First-principles data

monoclinic Ga2O3, Br_O, 4i lattice site bonded to 3 Ga, mean bond length 1.91 Å, best-case growth environment, elemental-referenced chemical potentials of -1.22 eV (Br) and -3.37 eV (O) by r²SCAN with HSE06 band edges + a hydrogenic model with r²SCAN's band mass (remark: not converged with the cell's size; not checked against measurements) => E_f(q = 0, E_F = E_VBM) 3.10 eV
rhombohedral YOF (R-3m), S_F, growth conditions chosen to minimise the dopant's formation energy, chemical potentials of -0.01 eV (S) and -3.85 eV (F) referenced to the elements by r²SCAN with HSE06 band edges (remark: an unsure finite-size correction; not checked against measurements) => E_f(q = +5, E_F = E_VBM) -6.46 eV, E_f(q = +4, E_F = E_VBM) -3.80 eV, E_f(q = +3, E_F = E_VBM) -2.47 eV
orthorhombic GeSe, Al_i, dopant-favourable growth limit, μ_Al − μ_Al(elemental) = -1.81 eV by r²SCAN+rVV10 with HSE06 band edges (remark: a lower state may be missing; not checked against measurements) => E_f(q = +3, E_F = E_VBM) 0.92 eV, E_f(q = +2, E_F = E_VBM) 1.76 eV, E_f(q = +1, E_F = E_VBM) 1.87 eV, energy of defect formation with the Fermi level at the gap centre 2.55 eV
alpha-As2Te3 (C2/m), F on Te's site, on the 4i site with 3 As neighbours at a mean 2.82 Å, in the growth that favours it most, with chemical potentials relative to the elements of -3.07 eV for F and -0.01 eV for Te by r²SCAN+rVV10 with HSE06 band edges (remark: not checked against measurements) => E_f(q = +1, E_F = E_VBM) 0.48 eV, E_f(q = -1, E_F = E_VBM) 1.57 eV, energy of defect formation with the Fermi level at the gap centre 0.87 eV
monoclinic As2Se3, Ta_i, dopant-favourable growth limit, μ_Ta − μ_Ta(elemental) = -2.36 eV by r²SCAN+rVV10 with HSE06 band edges (remark: a lower state may be missing; the defect may not keep this charge in a larger cell; not checked against measurements) => E_f(q = -3, E_F = E_VBM) 8.03 eV
cubic SrTiO3, Na_i, dopant-favourable growth limit, μ_Na − μ_Na(elemental) = 0 eV by r²SCAN with HSE06 band edges + a hydrogenic model with r²SCAN's band mass (remark: a lower state may be missing; not checked against measurements) => E_f(q = 0, E_F = E_VBM) 3.27 eV
alpha-GeTe (R3m), Cu on Ge's site, in the growth that favours it most, with chemical potentials relative to the elements of -0.2 eV for Cu and 0 eV for Ge by r²SCAN+rVV10 with HSE06 band edges (remark: not checked against measurements) => E_f(q = -1, E_F = E_VBM) 0.47 eV, E_f(q = -3, E_F = E_VBM) 2.53 eV, energy of defect formation with the Fermi level at the gap centre 0.11 eV
Si2ON2 (Cmc21), interstitial Pt, with the pure elements as reservoirs by DFT-HSE06 (remark: a lower state may be missing; a hybrid suits this metal reservoir poorly; not checked against measurements) => E_f(q = -4, E_F = E_VBM) 26.25 eV
cubic InAs (F-43m), Cl_i, dopant-favourable growth limit, μ_Cl − μ_Cl(elemental) = -1.71 eV by r²SCAN+rVV10 with HSE06 band edges + a hydrogenic model with r²SCAN's band mass (remark: a lower state may be missing; not checked against measurements) => E_f(q = 0, E_F = E_VBM) 2.27 eV
zinc-blende InP (F-43m), Pb_In, growth conditions chosen to minimise the dopant's formation energy, chemical potentials of -0.02 eV (Pb) and -0.66 eV (In) referenced to the elements by r²SCAN+rVV10 with HSE06 band edges (remark: not checked against measurements) => E_f(q = +1, E_F = E_VBM) -0.05 eV, E_f(q = -1, E_F = E_VBM) 2.85 eV, energy of defect formation with the Fermi level at the gap centre 0.66 eV
ordered Sc0.125Al0.875N (Cm), Co_i, ordered alloy, under the most favorable growth conditions for the defect, Δμ_Co = 0 eV relative to the elemental phase by r²SCAN with HSE06 band edges (remark: a lower state may be missing; not checked against measurements) => E_f(q = +2, E_F = E_VBM) -0.64 eV, E_f(q = +1, E_F = E_VBM) 1.51 eV, E_f(q = 0, E_F = E_VBM) 5.18 eV, E_f(q = -1, E_F = E_VBM) 9.49 eV, energy of defect formation with the Fermi level at the gap centre 4.18 eV
zinc-blende Ge0.5Si0.5 (F-43m), O_Ge, growth conditions chosen to minimise the dopant's formation energy, chemical potentials of -4.53 eV (O) and 0 eV (Ge) referenced to the elements by r²SCAN with HSE06 band edges (remark: not checked against measurements) => E_f(q = 0, E_F = E_VBM) 4.02 eV, E_f(q = -1, E_F = E_VBM) 4.63 eV, E_f(q = -2, E_F = E_VBM) 5.78 eV, E_f(q = -3, E_F = E_VBM) 7.49 eV, energy of defect formation with the Fermi level at the gap centre 4.02 eV
ferroelectric LiNbO3, La_Nb, growth conditions chosen to minimise the dopant's formation energy, chemical potentials of -8.41 eV (La) and -7.72 eV (Nb) referenced to the elements by r²SCAN with HSE06 band edges (remark: not converged with the cell's size; an unsure finite-size correction; not checked against measurements) => E_f(q = +4, E_F = E_VBM) -0.55 eV
ferroelectric SrBi2Ta2O9, Ga_Bi, growth conditions chosen to minimise the dopant's formation energy, chemical potentials of -3.57 eV (Ga) and -1.73 eV (Bi) referenced to the elements by r²SCAN with HSE06 band edges (remark: a lower state may be missing; not checked against measurements) => E_f(q = -1, E_F = E_VBM) 5.29 eV, E_f(q = -2, E_F = E_VBM) 8.55 eV
Ta3N5 (Cmcm), interstitial Mo, with chemical potentials relative to the elements of -0.08 eV for Mo by r²SCAN with HSE06 band edges (remark: a lower state may be missing; an unsure finite-size correction; not checked against measurements) => E_f(q = +6, E_F = E_VBM) -6.44 eV, E_f(q = +5, E_F = E_VBM) -5.66 eV, E_f(q = +4, E_F = E_VBM) -4.86 eV, energy of defect formation with the Fermi level at the gap centre -0.32 eV
ordered In0.125Al0.875N (Cm), As_Al, ordered alloy, 2a site coordinated by 4 N at an average distance of 1.91 Å, Δμ_As = -0.78 eV and Δμ_Al = -3.06 eV relative to the elemental phases by r²SCAN with HSE06 band edges (remark: an unsure finite-size correction; not checked against measurements) => E_f(q = -3, E_F = E_VBM) 17.51 eV
wurtzite GaN, K_i, dopant-favourable growth limit, μ_K − μ_K(elemental) = -0.18 eV by r²SCAN with HSE06 band edges (remark: a lower state may be missing; not checked against measurements) => E_f(q = +1, E_F = E_VBM) 5.93 eV, energy of defect formation with the Fermi level at the gap centre 7.53 eV
beta-SiC, Cr_i, dopant-favourable growth limit, μ_Cr − μ_Cr(elemental) = -0.01 eV by r²SCAN with HSE06 band edges (remark: a lower state may be missing; not checked against measurements) => E_f(q = +2, E_F = E_VBM) 3.30 eV, E_f(q = +1, E_F = E_VBM) 4.16 eV, energy of defect formation with the Fermi level at the gap centre 5.27 eV
ferroelectric LiTaO3 (R3c), Ru_Ta, growth conditions chosen to minimise the dopant's formation energy, chemical potentials of -1.39 eV (Ru) and -8.51 eV (Ta) referenced to the elements by r²SCAN with HSE06 band edges (remark: not checked against measurements) => E_f(q = +3, E_F = E_VBM) -3.57 eV, E_f(q = +2, E_F = E_VBM) -2.34 eV, E_f(q = +1, E_F = E_VBM) -0.99 eV, E_f(q = 0, E_F = E_VBM) 0.59 eV, E_f(q = -1, E_F = E_VBM) 3.69 eV, E_f(q = -2, E_F = E_VBM) 7.32 eV
rhombohedral Sb2Te3, Cu_i, dopant-favourable growth limit, μ_Cu − μ_Cu(elemental) = 0 eV by r²SCAN+rVV10 with HSE06 band edges (remark: an unsure finite-size correction; a lower state may be missing; not checked against measurements) => E_f(q = +1, E_F = E_VBM) 0.50 eV, energy of defect formation with the Fermi level at the gap centre 0.71 eV
tetragonal PbTiO3, F_i, dopant-favourable growth limit, μ_F − μ_F(elemental) = -3.05 eV by r²SCAN with HSE06 band edges (remark: a lower state may be missing; not converged with the cell's size; not checked against measurements) => E_f(q = +2, E_F = E_VBM) 1.90 eV
C-type Sc2O3, Cr_i, dopant-favourable growth limit, μ_Cr − μ_Cr(elemental) = 0 eV by r²SCAN with HSE06 band edges (remark: a lower state may be missing; an unsure finite-size correction; not checked against measurements) => E_f(q = +5, E_F = E_VBM) -7.55 eV, E_f(q = +4, E_F = E_VBM) -7.32 eV, E_f(q = +3, E_F = E_VBM) -6.89 eV, energy of defect formation with the Fermi level at the gap centre 1.64 eV
zinc-blende GaP, Fe_Ga, growth conditions chosen to minimise the dopant's formation energy, chemical potentials of -0.09 eV (Fe) and -0.25 eV (Ga) referenced to the elements by r²SCAN with HSE06 band edges (remark: the defect may not keep this charge in a larger cell; not checked against measurements) => E_f(q = +1, E_F = E_VBM) 1.50 eV
rutile TiO2 (P4_2/mnm), Bi_Ti, growth conditions chosen to minimise the dopant's formation energy, chemical potentials of -1.87 eV (Bi) and -7.76 eV (Ti) referenced to the elements by r²SCAN with HSE06 band edges (remark: not checked against measurements) => E_f(q = +1, E_F = E_VBM) 0.09 eV, E_f(q = 0, E_F = E_VBM) 2.11 eV, E_f(q = -1, E_F = E_VBM) 3.72 eV, energy of defect formation with the Fermi level at the gap centre 1.78 eV